Simulation summary

Formula  Symmetry  System  Method  Remark  Hole eff. mass (directional harmonic avg.) [m_e]  observed
4H-zinc monosulfide  P6$_{3}$mc  -  r2SCAN  -  0.441  ZnS (phase not stated): hole mass = 0.57 m_e (average weighted mass)
sodium metagermanate (Na$_{2}$GeO$_{3}$)  Cmc2$_{1}$  -  r2SCAN  doubtful  3.419  -
AlBiO$_{3}$  R3m  -  AM05  -  1.361  -
In2ClBr  -  sheet, +1% biaxial strain in its plane  GLLB-SC  -  0.656  -